{"formula": "rock salt niobium monocarbide", "sg": "Fm3̄m, #225", "xc": "r2SCAN", "density of states within about 0.2 eV of the Fermi level [states/eV per atom]": 0.356, "mean Fermi velocity [10⁵ m/s]": 8.419}
{"formula": "Pt₈MoHf", "sg": "P1̄, #2", "xc": "PBEsol", "density of states within about 0.2 eV of the Fermi level [states/eV per atom]": 1.034}
{"formula": "Ti₆BSnSi", "sg": "P6̄, #174", "xc": "PBEsol", "density of states within about 0.2 eV of the Fermi level [states/eV per atom]": 0.613}
{"formula": "HfTi2N2O", "sg": "I4mm", "xc": "PBE", "density of states within about 0.2 eV of the Fermi level [states/eV per atom]": 0.464}
{"formula": "rock salt zinc telluride", "sg": "Fm3̄m, #225", "xc": "SCAN", "density of states within about 0.2 eV of the Fermi level [states/eV per atom]": 0.462, "mean Fermi velocity [10⁵ m/s]": 6.529}
{"formula": "Ni2GeSi", "sg": "Pmn21", "case": "+1% biaxial strain in the (010) plane", "xc": "PBE", "density of states within about 0.2 eV of the Fermi level [states/eV per atom]": 0.274}
{"formula": "WHfN₂", "sg": "P6̄m2, #187", "case": "at 7.5 GPa", "xc": "PBE", "density of states within about 0.2 eV of the Fermi level [states/eV per atom]": 0.274}
{"formula": "niobium monoxide", "sg": "Pm3̄m, #221", "case": "+1% biaxial strain in the (001) plane", "xc": "r2SCAN", "density of states within about 0.2 eV of the Fermi level [states/eV per atom]": 0.341, "energy relative to the unstrained cell [meV/atom]": 4.683, "mean in-plane stress, positive in tension [GPa]": 5.899}
{"formula": "InTlNa₂", "sg": "F4̄3m, #216", "xc": "MS2", "density of states within about 0.2 eV of the Fermi level [states/eV per atom]": 0.289, "mean Fermi velocity [10⁵ m/s]": 7.169}
{"formula": "TaBiSe₄", "sg": "Cmmm, #65", "xc": "PBE", "density of states within about 0.2 eV of the Fermi level [states/eV per atom]": 0.236}
{"formula": "AlAuCl₄", "sg": "R3̄m, #166", "xc": "LDA", "density of states within about 0.2 eV of the Fermi level [states/eV per atom]": 0.611}
{"formula": "RuNbO4", "sg": "Cmmm", "case": "+2% biaxial strain in the (001) plane", "xc": "PW91", "density of states within about 0.2 eV of the Fermi level [states/eV per atom]": 0.549, "spin polarisation near the Fermi level [%]": -39.87, "largest spin moment on one atom [μB]": 0.681}
{"formula": "VNbS₃Te", "sg": "P3m1, #156", "xc": "r2SCAN", "density of states within about 0.2 eV of the Fermi level [states/eV per atom]": 0.387, "spin polarisation near the Fermi level [%]": 53.48, "largest spin moment on one atom [μB]": 0.902}
{"formula": "ordered PtS₀.₅SeTe₀.₅", "sg": "Pm, #6", "case": "-3.6% biaxial strain in the (100) plane", "xc": "LAK", "density of states within about 0.2 eV of the Fermi level [states/eV per atom]": 0.132}
{"formula": "WP", "sg": "P-6m2", "case": "+3% biaxial strain in the (0001) plane", "xc": "TPSS", "density of states within about 0.2 eV of the Fermi level [states/eV per atom]": 0.471, "mean Fermi velocity [10⁵ m/s]": 5.842}
{"formula": "GePb₃", "sg": "P4̄m2, #115", "case": "at 3 GPa", "xc": "PBE+D3(BJ)", "density of states within about 0.2 eV of the Fermi level [states/eV per atom]": 0.248}